At the r2SCAN meta-GGA level, PtBiSe (Pmn21) (+2.25% shear strain between [001] and [100]) shows a calculated band-gap energy of 0.0 eV. When unstrained PtBiSe (pyrite type) is measured, the band gap is 0 eV (a metal, no gap). At the EAM (force field) level, Pd$_{5}$Ni (#189) shows a bulk modulus B$_{0}$ of 187 GPa. At the r2SCAN meta-GGA level, AgSn (#221) shows a formation energy per atom of 0.2 eV/atom. According to HSE06+BSE, Xe (#69) has a median ħω of optical transitions of 8.191 eV. At the TM level, Mg$_{2}$Hg$_{2}$S$_{3}$Te (#47) shows a N(E) within ~0.2 eV of E$_{F}$ of 0.163 states/eV per atom. According to r2SCAN meta-GGA, NaZr$_{2}$Cl$_{6}$ (#162) (with the lattice vectors of NaTi$_{2}$Cl$_{6}$) has a calculated band-gap energy of 0.0 eV. According to rVV10, Nb$_{3}$VSe$_{8}$ (#187) has a cell volume per atom of 22 Å^3/atom. At the r2SCAN meta-GGA level, LaYAg$_{3}$Zn (#8) (+1% isotropic strain within the (100) plane) shows a cell volume per atom of 23 Å^3/atom.